DFT results

Crystal, Symmetry, System, Functional, Result
Zr2MgIn, I4/mmm, -, r²SCAN, basal-plane ρλ 10.17 10⁻¹⁶ Ω m²; c-axis resistivity–mean free path product 24.53 10⁻¹⁶ Ω m²
K2HfF4BrCl, Cm, at 3 GPa, PBEsol, static dielectric constant κ 7.2